First-principles data

DFT (PBEsol) run on Cu substituting for Al at the coincidence interface of RuAl(110) with Si-terminated 3C-SiC(111), one solute atom per 1.64 nm², matched at 13:20 surface cells, rotated by 16.1°, SiC strained by 0.8% and -1.3% (remark: the same calculation in r2SCAN missed its lab check; an idealized interface, with no sites tried inside the SiC; includes a transfer of charge that parted faces wouldn't have) finished: Rice-Wang embrittlement energy per solute atom, signed negative for embrittlers and positive for cohesion enhancers, solute ending up on the SiC fracture surface = 2.11 eV
HSE06-D3(BJ)//r2SCAN+rVV10 run on clean GaN(10-10), with one Mg atom in the nearest like top site that isn't bonded to the site, reaction NH3(g) → NH2* + H* (dissociative adsorption; NH2 goes to the Ga atom and H to the N atom) at two bonded surface atoms (bare Ga and bare N), 1.32 nm² cell (remark: r2SCAN+rVV10 missed its lab check on barriers; the adsorbed state is at another site) finished: barrier height referenced to the adsorbed state = 0.91 eV
ωB97M-V//ωB97X-D3(BJ) run on product complex of the gas-phase silylation Ru(CH2CHCH2)2(cod) + Si2H6 → Ru(CH2CHCH2)(SiH3)(cod) + SiH3CH2CHCH2, singlet; cod: 1,5-cyclooctadiene (remark: not checked against measurements) finished: enthalpy change from the free reactants at 298 K = -42.1 kJ/mol
DD-PBE0 on HSE06 geometries run on wurtzite AlN, technetium dopant on an aluminum site (Tc_{Al}), charge -2, spin 2, about Cs symmetry, nucleus: Al with 4 N at 1.81 to 1.90 Å, 3.24 Å from the atom with the most spin finished: e²qQ/h of ²⁷Al = -5.21 MHz, spin density integrated over the atom's Voronoi cell = 0.015 electrons
r2SCAN+rVV10 run on bilayer of GaSe-type Ga2SSe (S-Ga-Ga-Se from the bottom) on SnS2 in AbC BaaB stacking, bottom-up stacking notation, uppercase anions, strained into a commensurate 1×1 cell (remark: not checked against measurements) finished: VBM relative to the vacuum level above (at 0.24 of the way from Γ to K) = -6.088 eV, VBM weight on layer 1 from the bottom = 7 %, VBM weight on layer 2 from the bottom = 93 %, CBM at M vs. vacuum (top surface) = -4.988 eV, proportion of the conduction-band-edge state localised in layer 1 from the bottom = 99 %, proportion of the conduction-band-edge state localised in layer 2 from the bottom = 1 %
r2SCAN+rVV10 run on monoclinic Hf0.5Zr0.5O2, space group P21/c, doped with sodium (6.25% of cation sites) and containing 4.69% compensating oxygen vacancies, stress-free, Hf15Zr15Na2O61 SQS supercell, one configuration finished: density = 7.543 g/cm³, effective polar-mode frequency = 344 1/cm
HSE06-D3(BJ)//r2SCAN+rVV10 run on hydroxylated rutile SnO2(110) with 4.7 terminal and 4.7 bridging OH groups per nm², reaction O-H* + O-ZnEt* → (O)2Zn* + C2H6 (later ligand exchange; following O-H* + ZnEt2 → O-ZnEt* + C2H6; the grafted Zn is bonded to one O and one OH of the surface), 1.29 nm² supercell (remark: not checked against measurements; sensitive to the slab's thickness) finished: energy change of reaction, final state = separated products = 0.52 eV, energy of reaction to the adsorbed products (desorption not included) = 0.05 eV, E_des of the gaseous product = 0.47 eV
hybrid DFT (HSE06) run on 4H-SiC, vanadium dopant on a silicon site paired with a magnesium dopant on a silicon site, 4H polytype, charge -2, spin 1/2, on the quasi-cubic site of Si and the quasi-cubic site of Si, about C1 symmetry, nucleus: Si with 4 C at 1.85 to 1.89 Å, 3.1 Å from the atom with the most spin (remark: the isotropic part lacks core polarization) finished: Si-29 contact hyperfine constant = -24.7 MHz, b(²⁹Si) (A∥ = a + 2b) = -1.51 MHz
rev-vdW-DF2 run on (101)-oriented alpha-cristobalite SiO2 with 4.9 Q3 Si-OH surface sites per nm², band of the antisymmetric deformation of CH3 bonded to N (12 modes per cell) at the reacting site after the step Zr-O-H* + Hf(NMe2)4 → Zr-O-Hf(NMe2)3* + HNMe2 (earlier: ZrCl4 binds at O-H and loses Cl as HCl, then H2O replaces the grafted group's Cl with OH, releasing HCl (three times)), 1.6 nm² surface cell (remark: not checked against measurements; the product may have lower forms) finished: IIR per cell (E ⊥ surface) = 44 km/mol
r2SCAN+rVV10 run on otherwise H-passivated Si(001)-2×1 surface with non-rebonded SB steps, reaction SbH3(g) → SbH2* + H* (dissociative adsorption) at two neighbouring atoms of a step's edge (bare Si and bare Si), 4.73 nm² supercell finished: ZPE contribution to the overall reaction energy, from the separated reactants to the product = 0.09 eV
HISS run on oxygen vacancy near the a-La2O3/a-SiO2 interface, with the Fermi level at the a-La2O3 VBM and O2 molecules as reference state, 1.5 Å into a-SiO2 from interface 2, bonds to 1 lanthanum and 2 silicon (remark: one site in one model; includes a wider rearrangement of the stack; not converged with the cell's size; not checked against measurements) finished: formation energy, charge state +2 = -0.58 eV, formation energy, charge state +1 = 2.24 eV, formation energy, charge state 0 = 5.42 eV
rev-vdW-DF2 run on (2×2)-O/Ru(0001), 0.25 ML in hcp hollow sites, band of the W-O stretch of O bonded to Ru and W (one mode per cell) at the reacting site after the step WF6 → WF5* + F*, 1.0 nm² surface cell (remark: not checked against measurements; the product may have lower forms) finished: IIR per cell (E ⊥ surface) = 23 km/mol